Within TASK, interstitial O near the interface of Al2O3 on As-terminated In0.5Ga0.5As(001) (3.1 Å into the In0.5Ga0.5As from interface 1, the upper As-terminated (001) face of In0.5Ga0.5As against Al2O3, bonded to 1 As + 1 Ga at charge 0, bonded to 1 Al + 1 Ga at charge -2) (remark: one site in one model; a metastable level in HSE06; not converged with the cell's size; its depth differs with its charge; the same calculation in HSE06 missed its lab check) is found to have a transition level above valence band of In0.5Ga0.5As (0/-1) of 0.30 eV and a transition level above valence band of In0.5Ga0.5As (-1/-2) of 0.65 eV.